First-principles data

SevenNet-l3i5 (machine-learned potential) gives FeNiTi2O6 in R3, #146 an arithmetic mean of the Voigt and Reuss shear moduli of 40.56 GPa, an E_VRH of 112.6 GPa, a max. Γ phonon freq. (computed cell) of 651.1 cm-1, an excess enthalpy over a mechanical mixture of R-3 NiTiO3 and R-3 FeTiO3 of 9.535 meV/atom, a Poisson's ratio ν_H in the Hill approximation of 0.388 and an isotropic aggregate V_P of 6.806 km/s.